Simulation summary

We ran r2SCAN meta-GGA on TaZr2C2N in No. 164 and found that its C33 is 495.1 GPa, its C44 is 209.2 GPa, its directionally averaged bare plasma frequency is 5.665 eV, its free-carrier plasma energy in the ab plane is 6.131 eV, its ħω_p,c is 4.591 eV and its product of resistivity and electron mean free path, averaged over directions is 11.94 10⁻¹⁶ Ω m².
We ran rev-vdW-DF2 on boron nitride in No. 187 (at 3 GPa) and found that its C33 is 65.47 GPa, its C44 is 9.91 GPa and its Poisson's ratio (Hill) is 0.232. In experiments on BN (cubic, F-43m) at ambient pressure, the Poisson's ratio is 0.15.